Calculated properties

LiZn (Fd-3m)
functional: GGA-PBE
compression modulus: 43 GPa